| formula | symmetry | expt. | theory | modulus of rigidity [GPa] | modulus of elasticity [GPa] |
|---|---|---|---|---|---|
| TaLi$_3$Te$_4$ | No. 121 | - | DFT-r2SCAN | 7 | 18 |
| CuSiO$_3$ | No. 62 | - | r2SCAN+U | 69 | 181 |
| RhSi$_2$ | No. 225 | - | DFT-PBEsol | 23 | 65 |
| Sn$_2$InFeO$_6$ | No. 146 | - | DFT-r2SCAN | 48 | 130 |
| Fe$_2$GeO$_5$ | No. 44 | - | r2SCAN+U | 71 | 181 |
| WSbOF$_9$ | No. 85 | - | r2SCAN+rVV10 | 21 | 51 |
| SnZr$_2$PbSe$_6$ | No. 148 | - | DFT-r2SCAN | 20 | 50 |
| Nb$_2$TiCaBa$_4$O$_{12}$ | No. 160 | - | DFT-r2SCAN | 71 | 181 |
| ZnBa$_3$Sb$_2$O$_9$ | No. 164 | - | DFT-r2SCAN | 77.3 | 196 |
| LiBiO2 | Iba2 | - | DFT-r2SCAN | 11 | 29 |
| TaCsO$_3$ | No. 99 | - | DFT-r2SCAN | 35 | 90 |
| CdMn7In16O32 | C2 | - | r2SCAN+U | 48 | 131 |
| perovskite MoSrO$_3$ | No. 221 | shear modulus = 70 GPa (cubic perovskite) | DFT-r2SCAN | 88 | 228 |
| SnIn$_2$MgP$_4$ | No. 121 | - | r2SCAN+rVV10 | 31 | 81 |
| RbSrBi | Pnma | - | DFT-r2SCAN | 10 | 26 |
| K3Na2AlGe2S8 | P1 | - | DFT-r2SCAN | 9 | 24 |
| Sc2ReTc3 | P63/mmc | - | DFT-r2SCAN | 42 | 119 |
| Pt5Si3 | C2/m | - | DFT-r2SCAN | 60 | 160 |
| Cs2TiMo3O12 | P1 | - | DFT-r2SCAN | 5 | 14 |
| MoNbO$_4$ | No. 113 | - | r2SCAN+U | 87 | 231 |
| BN | P42/mnm | BN (cubic, F-43m): shear modulus = 409 GPa; BN (hexagonal, P63/mmc): Young's modulus = 84 GPa (ceramic, hot-pressed, parallel direction) | DFT-r2SCAN | 328 | 758 |
| Sb4O4BrF3 | Pm | - | r2SCAN+rVV10 | 15 | 38 |
| Al$_4$Zr$_8$C$_{11}$ | No. 194 | - | DFT-r2SCAN | 137 | 337 |
| Zn$_4$Cu$_3$Pd | No. 139 | - | DFT-r2SCAN | 43 | 117 |